| crystal | symmetry | system | functional | remark | result |
|---|---|---|---|---|---|
| hydroxylated α-cristobalite SiO$_2$(101) with 4.9 single silanols per nm² | - | reaction O-SiHCl2* + NH3 → O-SiHCl(NH2)* + HCl (co-reactant's ligand exchange; following O-H* + SiHCl3 → O-SiHCl2* + HCl; the grafted Si is bonded to one O of the surface), 1.63 nm² cell | rev-vdW-DF2//r²SCAN+rVV10 | r2SCAN+rVV10 missed its lab check on barriers | transition-state energy relative to the adsorbed state 0.43 eV; transition state energy with respect to the isolated reactants -0.21 eV; reverse barrier (from the adsorbed state) 0.32 eV; ΔE‡_overall, largest rise from any state to a subsequent one, desorption step included 0.81 eV |
| substitutional S atom in the top layer of Ru(10$\bar{1}$0) | - | - | r²SCAN+rVV10 on rescaled rev-vdW-DF2 geometries | the same calculation in rev-vdW-DF2 missed its lab check on pure metals; metastable, as the impurity lies lower away from the site | S_Ru defect formation energy with chemical potentials from gas-phase H$_2$S minus H$_2$ for S and the elemental solid for Ru -1.34 eV; segregation energy relative to the equivalent site 4.6 Å below the surface (negative if this site is favored) -3.45 eV |
| monoclinic ZrO2 | P21/c | Ru on Zr's site, net spin 2 μB at charge +2 and 3 μB at charge +1 | HISS | the spin is unsure; a lower electronic state was found; the host also self-traps holes; such values missed their lab check | E$_{abs}$ for hole photoemission to the valence band from q = +2 (vertical) 2.32 eV |
| gas-phase dissociation GeCl3(OiPr) → GeCl2(OiPr) + Cl | - | - | B2GP-PLYP-D3(BJ)//ωB97X-D3(BJ) | not checked against measurements | bond dissociation energy at 0 K 3.86 eV |
| gaseous Nb(OEt)2⁺ | - | triplet, cation of: diethoxoniobium | PBE0-D3(BJ)//ωB97X-D3(BJ) | the singlet is spin-contaminated, so the true gap is probably about twice this | ΔE$_{elec}$(singlet − triplet) 0.40 eV |
| A-type La$_2$O$_3$ | - | point defect Mn$_{\mathrm{La}}$, in its lowest form at each charge | DD-r²SCAN | the supercell may bias an open shell's anisotropy; not checked against measurements | minimum principal component of the elastic dipole tensor, charge state -1, Fermi level at the valence band maximum (positive for expansion) -4.4 eV; middle principal elastic dipole moment at charge -1, Fermi level at VBM (sign convention: positive expands the crystal) -4.4 eV; highest principal component of the elastic dipole tensor, P$_{max}$ (charge state -1, Fermi level at the valence band maximum, positive for expansion of the host) -0.5 eV |
| amorphous In-Ga-Zn oxide (In:Ga:Zn = 3:1:2) | - | O atom (bonded to 3 In and 1 Zn; 3.06 Å from the defect) at an O vacancy holding two H (charge 0; as two H on metals; the missing O was bonded to 2 In, 1 Ga and 1 Zn; nearest metals In at 2.1 Å, In at 2.1 Å, Ga at 2.3 Å, Zn at 2.8 Å and Ga at 3.3 Å) | r2SCAN meta-GGA | not checked against measurements; a learned potential made the glass; includes a lasting rearrangement of the glass; with the core hole its sign may differ | initial-state oxygen 1s core-electron binding energy minus its mean value in the film without defects -0.11 eV; O 1s BE shift (initial state only, same atom, defective minus pristine) 0.01 eV |
| fragmentation pathway [WO$_2$S]⁺ → WO$_2$ + [S]⁺ (gas phase) | - | - | ωB97M-V//ωB97X-D3(BJ) | not checked against measurements; spin-contaminated | 0 K dissociation energy 5.10 eV |
| amorphous InGaO_x (In/Ga = 2/1) | - | In atom (bonded to 5 O; 2.99 Å from the defect) at interstitial H (charge -1; as H on metal; nearest metals In at 1.9 Å, In at 1.9 Å, In at 2.8 Å, In at 3.0 Å and In at 3.3 Å) | r2SCAN meta-GGA | not checked against measurements; a learned potential made the glass; usually not the lowest form at this charge; includes a lasting rearrangement of the glass; without the cell's charged background, about 0.2 eV higher per unit of positive charge; with the core hole its sign may differ | initial-state indium 1s core-electron binding energy minus its mean value in the film without defects -0.11 eV; In 1s BE shift (initial state only, same atom, defective minus pristine) -0.18 eV |
| Mo(110) surface reaction step MoBr$_4$(s) + AlH$_2$(s) → AlH$_2$Br(s) + MoBr$_3$(s), with (s) denoting an adsorbed surface species | - | - | rev-vdW-DF2 | this method missed its lab check; the barrier may be far too high, as the path may not begin at the reactant's lowest pose; only an estimate, as no saddle converged; a reactant or product has no intact minimum | activation energy E$_a$ (reference: reactants adsorbed separately) 0.34 eV |
| β-Si$_3$N$_4$ | - | point defect Y$_{\mathrm{Si}}$, charge -2, spin 1/2, about Cs symmetry | PBEsol on HSE06 geometries | this charge is never the stable one | spin population summed over all N atoms 0.33 electrons; spin population summed over all Si atoms 0.46 electrons; spin population summed over all Y atoms 0.22 electrons |
| gas-phase dissociation AlMe2(nBu) → AlMe(nBu) + CH3 | - | - | CCSD(T)//ωB97X-D3(BJ) | not checked against measurements | bond dissociation energy at 0 K 3.55 eV |
| polar orthorhombic Hf$_{0.5}$Zr$_{0.5}$O$_2$ (space group 29) with cation-site Ba at 3.12% and compensating O vacancies on 1.56% of the O sublattice | - | (001) film at +2% biaxial strain, one quasi-random Zr16Hf15BaO63 cell, single domain, axis 1 the long one and 3 along the polarization as counted from fluorite | r2SCAN meta-GGA | not checked against measurements | elastic constant C$_{44}$ 79 GPa; elastic constant C$_{55}$ 53 GPa; elastic constant C$_{66}$ 89 GPa |
| gaseous C3F8 | - | name: octafluoropropane | binary-encounter-Bethe (BEB) theory on Hartree-Fock orbitals with an ωB97M-V threshold | not checked against measurements; its ionization threshold is unsure | σ$_{ion}$ (total, electron impact, 200 eV) 10.4 Å²; σ$_{ion}$ (total, electron impact, 500 eV) 7.19 Å²; σ$_{ion}$ (total, electron impact, 1000 eV) 4.66 Å² |
| wurtzite-type Al$_{0.67}$Sc$_{0.33}$N with boron substituted on 16.7% of the cation sites | - | (0001) film at -1% biaxial strain, one quasi-random Al24Sc16B8N48 cell, single domain | DFT (PBEsol) | not checked against measurements | piezoelectric tensor element e33 2.31 C m⁻²; piezoelectric tensor element e31 -0.69 C m⁻²; piezoelectric tensor element e15 -0.25 C m⁻²; e31,f -2.09 C m⁻² |
| step in which adsorbed H$_2$O$_2$ and adsorbed Cl react to give adsorbed OOH and adsorbed HCl on Ni(111) | - | - | harmonic transition-state theory on RPBE//rev-vdW-DF2 | only an estimate, as no saddle converged; a reactant or product has no intact minimum | log₁₀(k$_1$/s⁻¹), forward step, per site with θ = 1 for each adsorbed reactant, T = 200 °C 1.3; log₁₀(k$_1$/s⁻¹), forward step, per site with θ = 1 for each adsorbed reactant, T = 300 °C 3.2; log₁₀(k$_1$/s⁻¹), forward step, per site with θ = 1 for each adsorbed reactant, T = 400 °C 4.6 |